According to DFT (r2SCAN), Au2 Ba5 Zn1 [I4/mcm] has a Fermi-level density of states g(E_F) in the presence of SOC of 0.81 per eV per atom.
At the DFT (r2SCAN) level, Sr2Au2Zn3 [C2/m] shows a Fermi-level density of states g(E_F) in the presence of SOC of 0.51 per eV per atom.